Calculated properties

Within DFT (r2SCAN), the Al2 C2 Mn1 Mo3(11-20) surface (P3m1) (film 5.9 angstroms in thickness) is found to have a density of states within about 0.2 eV of the Fermi level of 0.584 states/eV per atom, a spin polarisation near the Fermi level of 5.45 % and a largest spin moment on one atom of 3.336 μB.
The (001) surface of CuTeSe (P213) (6.3 Å film) was studied in DFT (r2SCAN), where its work function equals 5.24 eV.